[optB86b-vdW on r2SCAN geometries] iridium monosilicide (Pnma, no. 62), Zr solute, rich limits set by the pure elements or spontaneous vacancies, ignoring other compounds (remark: the same calculation in r2SCAN missed its lab check; may not be converged with the cell's size; this route is in doubt): equilibrium activation energy Q for diffusion via Ir vacancies in the Ir-rich limit, measured from its lowest-energy site = 4.65 eV, Q (V_Ir mechanism, equilibrium, Si-rich, from the most stable site) = 2.45 eV